First-principles data

mBEEF gives Ti2AlC MAX phase (P63/mmc) a DOS near EF (about ±0.4 eV) of 0.373 states/eV per atom.

r²SCAN predicts that a Br_Hg^0 center (site 3 of 3) in Hg5O4Br2 (#72) (44-atom simulation cell, with respect to the elemental phases) (remark: doubtful: it includes the strain energy of another functional's geometry) has an energy of formation of 1.99 eV.

HSE predicts that a Na_Nb center in palmierite-type Nb2Ba3O8 (on 1 of 4 sublattice sites) (remark: doubtful) has a calculated maximum gap around the Fermi energy of 1.905 eV.

r²SCAN predicts that Al2InP2Sb (#8) has a ΔEf of -0.46 eV/atom.

r²SCAN gives the (110) surface of TiNbMo2 (Fm-3m) (8.9 Å film) a DOS near EF (about ±0.2 eV) of 1.015 states/eV per atom.

HSE predicts that CsBrF6(11-20) surface (#166) (d_slab = 14.4 Å) has a calculated smallest valence-to-conduction band gap at the same k-point of 4.781 eV.

r²SCAN predicts that In6N3PAs2(10-10) surface (#157) (d_slab = 5.8 Å) has a surface energy of 0.51 J m⁻².

GGA-PBEsol predicts that Mg2Cu3Ga (P63/mmc) has a second-order elastic constant C33 of 214.4 GPa, a second-order elastic constant C44 of 53.78 GPa and a VRH Poisson's ratio of 0.239.